tetragonal ordered LaIn₀.₈Al₀.₂ (space group P4/mmm) / r²SCAN / Bader volume averaged over La sites: 26.2 Å3 / Bader volume averaged over In sites: 35.2 Å3 / Bader volume averaged over Al sites: 31.4 Å3
tetragonal Ca₂Ir₃InGa₄ (space group P-4m2) / r²SCAN / Bader volume averaged over Ca sites: 13.5 Å3 / Bader volume averaged over Ir sites: 26.6 Å3 / Bader volume averaged over In sites: 19.7 Å3 / Bader volume averaged over Ga sites: 15.8 Å3
barbosalite (Fe₃(PO₄)₂(OH)₂) / r2SCAN+U / Bader volume averaged over Fe sites: 8.3 Å3 / Bader volume averaged over H sites: 1.8 Å3 / Bader volume averaged over P sites: 2.8 Å3 / Bader volume averaged over O sites: 14.5 Å3
trigonal CsKIrF₆ (space group P312) / r²SCAN / Bader volume averaged over Cs sites: 38.1 Å3 / Bader volume averaged over K sites: 19.9 Å3 / Bader volume averaged over Ir sites: 12.4 Å3 / Bader volume averaged over F sites: 16.9 Å3
MgCd(AsO4)F (space group C2/c) / r²SCAN / Bader volume averaged over Mg sites: 4.5 Å3 / Bader volume averaged over Cd sites: 14.6 Å3 / Bader volume averaged over As sites: 7.5 Å3 / Bader volume averaged over O sites: 14.1 Å3 / Bader volume averaged over F sites: 12.6 Å3
NaLa2RuO6 (space group P21/c) / r²SCAN / Bader volume averaged over Na sites: 7.1 Å3 / Bader volume averaged over La sites: 18.2 Å3 / Bader volume averaged over Ru sites: 9.6 Å3 / Bader volume averaged over O sites: 13.3 Å3
LaPtGa4 (space group Cmcm) / r²SCAN / Bader volume averaged over La sites: 21.6 Å3 / Bader volume averaged over Pt sites: 23.2 Å3 / Bader volume averaged over Ga sites: 17.9 Å3
monoclinic Sr₃InP (space group C2/m) / r2SCAN+rVV10 / Bader volume averaged over Sr sites: 24.7 Å3 / Bader volume averaged over In sites: 65.1 Å3 / Bader volume averaged over P sites: 44.6 Å3
tetragonal MnNiIr₂ (space group I-4m2) / r²SCAN / Bader volume averaged over Mn sites: 9.2 Å3 / Bader volume averaged over Ni sites: 10.3 Å3 / Bader volume averaged over Ir sites: 16.3 Å3
tetragonal Dy₂Au₂In (space group P4/mbm) / r²SCAN / Bader volume averaged over Dy sites: 16.7 Å3 / Bader volume averaged over Au sites: 27.3 Å3 / Bader volume averaged over In sites: 27.6 Å3
orthorhombic LuVO₄ (space group Cmcm) / r²SCAN / Bader volume averaged over Lu sites: 12.1 Å3 / Bader volume averaged over V sites: 7.6 Å3 / Bader volume averaged over O sites: 16.5 Å3
hexagonal Sc₁₀Si₃Sb₃ (space group P-62m) / r²SCAN / Bader volume averaged over Sc sites: 13.8 Å3 / Bader volume averaged over Si sites: 32.1 Å3 / Bader volume averaged over Sb sites: 35.1 Å3
orthorhombic Sr₅Ca (space group Pmmn) / r²SCAN / Bader volume averaged over Sr sites: 49.4 Å3 / Bader volume averaged over Ca sites: 79.5 Å3
trigonal LiAgUCl₆ (space group P-31c) / r2SCAN+U / Bader volume averaged over Li sites: 3.7 Å3 / Bader volume averaged over Ag sites: 20.0 Å3 / Bader volume averaged over U sites: 19.0 Å3 / Bader volume averaged over Cl sites: 30.8 Å3
monoclinic BaPd₃Zn₉ (space group C2/m) / r²SCAN / Bader volume averaged over Ba sites: 23.9 Å3 / Bader volume averaged over Pd sites: 18.8 Å3 / Bader volume averaged over Zn sites: 15.3 Å3
monoclinic Cs₂Co₂PaO₆ (space group P2₁/m) / r2SCAN+U / Bader volume averaged over Cs sites: 32.7 Å3 / Bader volume averaged over Co sites: 14.2 Å3 / Bader volume averaged over Pa sites: 15.9 Å3 / Bader volume averaged over O sites: 16.6 Å3